Simulation summary

With rev-vdW-DF2, we obtain for HoSCl (Pmmn) (+0.75% [001] uniaxial strain) a maximum atom-resolved spin moment of 3.757 Bohr magnetons and a tension-positive uniaxial stress of 0.164 GPa.
Calculations on V6NiBi2 (P-62m) (with the lattice vectors of Ti6NiBi2) with PET-OMat-S (machine-learned potential) yield a G_VRH of 24.90 GPa, a VRH-averaged elastic modulus E of 65.52 GPa, a C11 of 121.4 GPa, a C12 of 47.62 GPa, a C13 of 39.47 GPa and a C33 of 65.79 GPa.
With DFT-HSE06, we obtain for VCu7 (Fm-3m) a mean atomic volume of 12.6 Å³/atom.
With LC-ωPBE, we obtain for RbTe (P-62m) a calculated minimum vertical band gap of 6.615 eV.
Calculations on Mg4ZnSe5 (R-3m) with DFT-PBEsol yield a strong-absorption onset (α = 10 μm⁻¹) of 2.874 eV, a reflectivity at 589 nm of 27.80 %, an index of refraction at 589 nm of 3.230, a k (589 nm) of 0.042, an index of refraction at 193 nm of 2.159 and a k (193 nm) of 2.276.
Calculations on MgMnSe2 (P-4m2) (+2% biaxial strain in the (001) plane, other dimensions held) with DFT-PBEsol yield an average in-plane normal stress (+ tensile, − compressive) of 2.060 GPa.
Calculations on Zr2TlN MAX phase with SevenNet-0 (machine-learned potential) yield a wavenumber of the lowest-lying optical phonon at the Brillouin zone centre (negative if imaginary) of 30.55 cm⁻¹.
With TASK, we obtain for SrHfGe2O6 (F-43m) (remark: doubtful) a reciprocal of the direction-averaged inverse hole effective mass of 1.310 m0.
When MoS2 (P63/mmc) is measured, the electron mass is 0.85 m_e (approximate, electron-doped surface layer, density of order 1e13 cm-2, ARPES). Calculations on 3R-MoS2 (R3m) (+3% shear strain between [1-100] and [0001]) with r2SCAN+rVV10 (remark: doubtful) yield an average electron effective mass of 0.63 m0.
When AgInTe2 (chalcopyrite, I-42d) is measured, the refractive index is 3.4. Calculations on AgInTe2 (Pna21) with DFT-PBEsol yield a strong-absorption onset (α = 10 μm⁻¹) of 1.571 eV, a reflectivity at 589 nm of 34.39 %, an index of refraction at 589 nm of 3.489, a k (589 nm) of 1.059, an index of refraction at 193 nm of 1.225 and a k (193 nm) of 1.929.
Calculations on 1T-Lu2CCl2 with rev-vdW-DF2 yield a mean atomic volume of 20.1 Å³/atom.
Calculations on Ti2FeCo (P4/mmm) with DFT-PBEsol yield a wavenumber of the lowest-lying optical phonon at the Brillouin zone centre (negative if imaginary) of 159.1 cm⁻¹.
With SOGGA11-X, we obtain for Tl4CdHgSi2S8 (P-42m) (remark: doubtful) a k (589 nm) of 0.000.
Calculations on WTi2S6 (P-31m) with DFT-r2SCAN yield a reflectivity at 589 nm of 46.04 %, an index of refraction at 589 nm of 3.144, a k (589 nm) of 2.477, an index of refraction at 193 nm of 1.680 and a k (193 nm) of 1.637.
Calculations on Ba3SiN3 (R-3) with DFT-HSE06 yield a calculated E_gap of 0.39 eV.
With HISS, we obtain for TaNbSi2P2 (Pm) (with the lattice vectors of TaNbAs2P2) a calculated E_gap of 0.00 eV.
Calculations on Fe5Co6In (Immm) with DFT-HSE06 yield an average DOS within approximately ±0.4 eV of the Fermi level of 0.150 states/eV per atom, a near-EF spin polarization of 51.53 % and a maximum atom-resolved spin moment of 3.260 Bohr magnetons.
With TM, we obtain for Fe3Ir2PdNi6 (Pmm2) a total magnetic moment per atom of 1.15 μB/atom.
With rVV10, we obtain for RhC6N6H3 (P-31m) (-2.4% biaxial strain in the (0001) plane) (remark: doubtful: the result may have an error that comes from the set-up or the analysis) an average electron effective mass of 2.07 m0.
Calculations on Y3GeN (Pm-3m) with DFT-PBEsol yield a calculated E_gap of 0.00 eV.
With DFT-r2SCAN, we obtain for Ba2CuO3 (Immm) (+3.6% (001) biaxial strain, out-of-plane dimension fixed) a mean nearest-neighbor separation of 2.224 angstrom, a shortest O nearest-neighbour distance of 1.919 angstrom and a longest O–X distance (X = first-shell neighbor) of 2.132 angstrom.
Calculations on Ta4Nb2C3 (P3m1) with DFT (LDA) yield an average DOS within approximately ±0.2 eV of the Fermi level of 0.260 states/eV per atom.
Calculations on Ag2ZnAsSeS3 (Cm) (Cm order with 50% unlike pairs) with WC yield an average DOS within approximately ±0.4 eV of the Fermi level of 0.218 states/eV per atom.
Calculations on La5CSe4 (I4) with DFT-PBEsol yield a K0 of 76 GPa.